Compound	Space group	System	Theory	Remark	Result
orthorhombic SnGeCSi₅	P222, No. 16	-	r²SCAN	-	volume 19 Å3/atom
monoclinic Na₆AsPS₈	Pm, No. 6	-	GGA-PBEsol	doubtful	electron effective mass 1.85 m_e
cubic Au₄GeSb₃	Pm3̄m, No. 221	Ge(Au)⁰ (next to 6 Sb), supercell size: 32 atoms, reference: pure elements	r²SCAN	doubtful	defect formation energy 0.3 eV
hexagonal MgAl₂B₆(101̄0) slab	P6/mmm, No. 191	18.2 Å slab	WC	doubtful: it includes the strain energy of another functional's geometry	surface energy σ 2.9 J m⁻²
rhombohedral NaLiSn₂Br₆	R3, No. 146	Bi(Sn) (site 1 of 2), sublattice concentration 1/6	LDA	-	theoretical widest DOS gap near the Fermi level EF 1.841 eV; theoretical gap between the highest occupied and lowest unoccupied levels 0.000 eV
tetragonal Co₂HfSi₂	I4/mmm, No. 139	Zr(Hf), sublattice concentration 1/5	r²SCAN	-	ΔE_sub -0.3 eV
Ba3Ti2SnO9	P-3m1	neutral O vacancy (next to 1 Sn and 1 Ti), 30-atom cell	r²SCAN	-	mean outward relaxation of the nearest neighbours around the defect 0.004 angstrom; maximum displacement of a host atom from its unrelaxed position 0.300 angstrom
trigonal Zn₆S₅Se	P31m, No. 157	v(Zn)⁰ (site 3 of 3), cell size N_atoms = 36	r²SCAN	-	mean outward relaxation of the nearest neighbours around the defect -0.043 angstrom; maximum displacement of a host atom from its unrelaxed position 0.154 angstrom
orthorhombic Zr₃GeO	Cmcm, No. 63	-	r²SCAN	-	volume 17 Å3/atom
trigonal TaNb₂MoC₂	P3m1, No. 156	-	GGA-PBEsol	-	average DOS within approximately ±0.4 eV of the Fermi level 0.384 states/eV per atom
orthorhombic MnZn₂N₃(100) slab	Cmc2₁, No. 36	4.7 Å slab	HSE03	not the ground state	maximum local spin moment 1.927 μ_B
tetragonal SrLaRu₂Si₂	P4mm, No. 99	Ru(La)⁰, cell size N_atoms = 24	LDA	-	average DOS within approximately ±0.4 eV of the Fermi level 0.756 states/eV per atom
tetragonal CaPdAgSi₂(100) slab	I4̄m2, No. 119	8.4 Å slab	HSEsol	-	WF 4.0 eV
NaCl-type americium monophosphide(001) slab	-	11.3 Å slab	GGA-PBEsol	-	WF 3.7 eV
tetragonal RbLi₂F₃(100) slab	I4/mmm, No. 139	3.8 Å slab	r²SCAN	-	valence band maximum below the vacuum level 7.2 eV
triclinic Na₂B₂Se₇	P1̄, No. 2	Sr(Na), sublattice concentration 1/8	HSE	-	theoretical widest DOS gap near the Fermi level EF 1.637 eV; theoretical gap between the highest occupied and lowest unoccupied levels 0.000 eV